Simulation summary

1. Mg₂CdO₃ (I4/mmm, no. 139): DFT-PBEsol energy of formation -2.13 eV/atom
2. LiRhNiIn (F-43m, no. 216): DFT-HSE06 (remark: without LO-TO splitting) top optical phonon 390 cm-1
3. ordered AlAs₀.₈Sb₀.₂ (I-4, no. 82): PET-OMat-S (machine-learned potential) volume 24.8 Å³/atom
4. HfSnTe₄ (I-4, no. 82): DFT-HSE06 calculated smallest direct gap 1.173 eV
5. ordered NaHgTe₀.₂₅Se₀.₇₅ (Cm, no. 8): DFT-r2SCAN calculated band gap 1.60 eV
6. Rb₂HgSiSe₄ (I-42m, no. 121): HISS elastic constant C13 7.94 GPa, elastic constant C33 79.24 GPa, elastic constant C44 6.07 GPa, Poisson's ratio (Hill average) 0.299, longitudinal speed of sound in a polycrystal 2.688 km/s, transverse speed of sound in a polycrystal 1.439 km/s
7. Y₃InC (Pm-3m, no. 221): DFT-PBEsol volume 23.0 Å³/atom
8. SrO₃ (Aea2, no. 41): DFT-HSE06 calculated smallest direct gap 4.516 eV